Simulation summary

| Crystal | Symmetry | Case | Functional | Remark | Result |
|---|---|---|---|---|---|
| Si dangling bond (backed by three O) with added H near the interface of SiO2 on Si0.75Ge0.25(110) strained to Si | - | 4.3 Å into the amorphous SiO2 from interface 2 | r²SCAN | one site in one model; this method missed its lab check | Si-H bond length (charge state 0) 1.462 Å; harmonic Si-H stretch wavenumber (charge state 0) 2335 cm-1; anharmonic Si-H stretch wavenumber (charge state 0) 2271 cm-1; harmonic Si-D stretch wavenumber (charge state 0) 1680 cm-1; anharmonic Si-D stretch wavenumber (charge state 0) 1647 cm-1 |
| amorphous In-Ga oxide (In:Ga = 1:5) | - | Ga atom (bonded to 5 O; 2.64 Å from the defect) at interstitial H (charge +1; as a hydroxyl; nearest metals Ga at 2.3 Å, Ga at 2.6 Å, Ga at 2.6 Å, Ga at 2.7 Å and Ga at 2.9 Å) | HSE06 on r2SCAN geometries | such values missed their lab check; a learned potential made the glass | quadrupole coupling C_Q of ⁷¹Ga -16.7 MHz |
| ZnInGaO<sub>4</sub> | R3m | Li on the In site, ordered model, charge -2, no free-carrier scattering, 1e20 defects/cm³, 300 K, relaxation-time approximation | HSE06 (partly with r2SCAN force constants) + T-matrix and Boltzmann transport | the same calculation in r2SCAN missed its lab check on dopants that give free carriers; the defect's scattering is probably a little low; the real, disordered material conducts heat much less well; rough, as an atom is too loosely held to be harmonic | phonon frequency (below which 50% of the heat is carried) 1.4 THz; phonon mean free path (below which 50% of the heat is carried) 240 nm |
| extra calcium atom in amorphous SiOₓ where x = 1.5 | - | charge +1, mean over cells | HSE06 on r2SCAN geometries | not checked against measurements; the glass is a bond-switching model; charge or spin leaves the guest in some cells | barrier to migrate 10 Å from its lowest site 0.85 eV |
| a free-standing (010) film of 6 cation layers cut from polar orthorhombic (Pca21) ZrO2 | - | polar axis c, with 3 H2O taken up on each face per 27 Å² cell | r2SCAN+rVV10 | not checked against measurements; some molecules are loosely bound and turn easily; sensitive to the arrangement of H; the k-mesh can miss a band edge | ionisation energy (mean of both faces) 6.42 eV; electron affinity (mean of both faces) 1.94 eV; calculated band gap (counting any surface states) 4.48 eV |
| amorphous In-Ga-Zn-O (In:Ga:Zn = 10:1:1) | - | O atom (bonded to 3 In and 1 Zn; 2.86 Å from the defect) at an O vacancy holding one H (charge -1; as H on metal; the missing O was bonded to 3 In and 1 Zn; nearest metals In at 1.7 Å, In at 2.0 Å, In at 2.3 Å, In at 3.5 Å and In at 3.9 Å) | r²SCAN | not checked against measurements; a learned potential made the glass; it may ionize in a larger cell; metals trap two of the electrons, and in HSE06 such forms are almost never as stable as charge +1; without the cell's charged background, about 0.2 eV higher per unit of positive charge; with the core hole its sign may differ | initial-state O 1s binding-energy shift (relative to its element's mean in the defect-free film) -0.13 eV; initial-state O 1s binding-energy shift (relative to the same atom without the defect) 0.08 eV |
| polar orthorhombic (Pca21) Hf<sub>0.5</sub>Zr<sub>0.5</sub>O<sub>2</sub> with Yb on 6.25% of the cation sites and compensating vacancies on 1.56% of the O sites | - | stress-free, one quasi-random Hf15Zr15Yb2O63 cell, uniform polarization reversal through the tetragonal structure | DFT-LDA | not checked against measurements | switching barrier 39.2 meV per formula unit; energy of the reversed state relative to the start, with the dopants left in place 10.8 meV per formula unit; spontaneous polarization (half the charge switched along c) 51.8 μC/cm² |
| NiAl | Pm-3m | Sc on Ni's site at the antiphase boundary on (110), with a shift of 1/2[1-11], after sliding sideways from the ideal structure | PBEsol on r2SCAN geometries | not checked against measurements | segregation energy (on the site nearest the fault plane, negative if bound) -0.592 eV |
| the asymmetric 48.6° grain boundary (2 -5 0)/(-14 -1 8) (Σ87) in fcc Ir | - | - | r²SCAN | - | radius of the largest interstitial hole, to the nearest nucleus 2.24 Å |
| reaction SiI<sub>3</sub>CH<sub>2</sub>CHCH<sub>2</sub>* → CH<sub>2</sub>CHCH<sub>2</sub>* + SiI<sub>3</sub>* on Si-terminated PtSi(011) (axes b < a < c) | - | - | harmonic transition-state theory on r2SCAN+rVV10//rev-vdW-DF2 | the same calculation in rev-vdW-DF2 missed its lab check on barriers; a pose with a barely broken bond is lower; a much lower path may exist; only an estimate, as no saddle converged | log10 of the backward rate constant in s⁻¹ (300 °C, per site at unit coverages) -6.4 |
| adsorbed GaI<sub>3</sub> on hydroxylated alpha-Al<sub>2</sub>O<sub>3</sub>(0001), 15.3 bridging OH/nm² | - | coverage 0.73 per nm², intact | r2SCAN+rVV10 | - | deformation energy of the surface 0.89 eV; deformation energy of the adsorbate 0.85 eV; interaction energy of the deformed adsorbate and surface -3.52 eV; nonlocal dispersion term of the adsorption energy -0.53 eV; zero-point energy change on adsorption 0.02 eV; highest harmonic wavenumber of the adsorbate 235 cm-1 |
| SiCl<sub>3</sub>F adsorbed on the Si-terminated TaSi<sub>2</sub>(10-12) surface | - | - | rev-vdW-DF2 | this method missed its lab check on binding energies | harmonic free energy of adsorption at 10 Pa (200 °C) 0.81 eV; harmonic free energy of adsorption at 10 Pa (300 °C) 1.05 eV; harmonic free energy of adsorption at 10 Pa (400 °C) 1.28 eV |
| tetragonal (P42/nmc) ZrO<sub>2</sub> co-doped with 3.12 at.% Sr and 3.12 at.% W (cation basis) | - | stress-free, one quasi-random Zr30SrWO64 cell | DFT-LDA | not checked against measurements | mean optical permittivity 5.58 |
| rutile TiO<sub>2</sub> with 2 Er_Ti and 1 V_O per 16-f.u. cell | - | lowest arrangement found, stress-free, space group P1, the ideal rutile cell's axes a ≤ b | DFT-LDA | not checked against measurements; the rutile cell can't hold a distortion that may lower it; undoped rutile TiO2 comes out much too soft; includes local shifts around the defects | mean polar displacement of Ti along a 0.042 Å; mean polar displacement of Ti along b 0.034 Å; mean polar displacement of Ti along c 0.018 Å |
| free pair of neutral sodium and argon atoms | - | lowest electronic state found, spin-unrestricted | scalar-relativistic r2SCAN | spin-contaminated, so the true ground state's may differ | net number of unpaired spins (0.3 Å apart) 1; net number of unpaired spins (0.5 Å apart) 1 |
| bcc Nb | - | Ag-vacancy complex, in the lowest form on its migration path | GGA-PBEsol | a rival form or path lies close; this method missed its lab check | relaxation volume -8.6 Å³ |